DFT results

Q: What does GGA-PBE give for TaZrCN (space group R3m)?
A: The volume is 11.6 Å3/atom.

Q: What does GGA-PBE give for cubic ordered Rb₀.₅Li₀.₅TaO₃ (space group Fm3̄m) (using the CsLiTa₂O₆ cell parameters)?
A: The me* is 0.40 m0.